Formula & Space group & System & Method & Result \\
\hline
MnCoZrSi2 & I-4m2 & - & MACE-MPA-0 (machine-learned potential) & compression modulus 165 GPa \\
TaNb2MoCo8 & P3m1 & at 2.5 GPa & PET-OMat-S (machine-learned potential) & V/N 12.4 Å³ per atom \\
NbW3Se6Te2 & P-6m2, No. 187 & +0.8% strain applied along the [1-100] axis & HSE06+D3(BJ) & calculated energy band gap 0.00 eV \\
Li2SnS2Se & Cmc2_1, No. 36 & - & PET-OMAD-S+D3(BJ) (machine-learned potential) & wavenumber of the lowest-lying optical phonon at the Brillouin zone centre (negative if imaginary) 45.93 cm^-1 \\